Computed values

At the GGA-PBEsol level, CaPtAl (P-62m) shows an E_form of -0.89 eV/atom.

According to PBEsol+DMFT, Ta2WVS8 (Pmm2, no. 25) has a largest paramagnetic-state d-shell local moment at long times of 1.007 μ_B and a largest instantaneous d-shell magnetic moment of 2.001 μ_B.

According to r²SCAN, a neutral Rh-on-Hf antisite in HfRh2Co (P4/mmm) (32-atom cell) has a near-Fermi-level density of states (DOS, window half-width ≈ 0.4 eV) of 0.658 states/eV per atom, a degree of spin polarisation around EF of -35.12 %, a total magnetic moment per cell of 21.83 μ_B and a maximum spin magnetic moment on a single atom of 2.159 μ_B.

According to GGA-PBEsol, NbPb2 (Fddd, no. 70) has a theoretical energy band gap of 0.00 eV.

According to SevenNet-0 (machine-learned potential), Zr5Ni3 (P-4m2, no. 115) has a cell volume per atom of 17.9 Å3/atom.

Measurements on undoped Cu2ZnSiS4 (orthorhombic, wurtzite-derived, Pmn21) find a band gap of 2.94 eV. According to GGA-PBEsol, copper-site gold in wurtz-stannite Cu2ZnSiS4 (25% Au-doped) has a theoretical largest energy gap near the Fermi level of 1.139 eV and a theoretical HOMO-LUMO energy gap ΔEHL of 1.139 eV.

At the GGA-PBEsol level, RbGaSbH(11-20) (P3m1, no. 156) (4.4 Å thick layer) shows an EA of 2.72 eV.

According to OFR2, a neutral Bi vacancy in Y3As2Bi (P-3m1) (24-atom cell) has a near-Fermi-level density of states (DOS, window half-width ≈ 0.4 eV) of 0.309 states/eV per atom.

At the MACE-MPA-0 (machine-learned potential) level, Sr3Lu4O9 (R3, no. 146) shows an E_form of -3.46 eV/atom.

According to rev-vdW-DF2+U, oxygen-site sulfur (site 4 of 6) in RbMnO2 (P-1, no. 2) (1/12 substitution) (remark: not the ground state) has a total magnetic moment per cell of 24 μ_B and a maximum spin magnetic moment on a single atom of 3.872 μ_B.

According to DD-r2SCANH, YCuS2 (P21/c, no. 14) has a theoretical largest energy gap near the Fermi level of 2.309 eV and a theoretical HOMO-LUMO energy gap ΔEHL of 2.309 eV.

At the HSE12s+SOC level, Ga6AlAs4Sb3 (Cm) shows a theoretical HOMO-LUMO energy gap ΔEHL of 0.055 eV.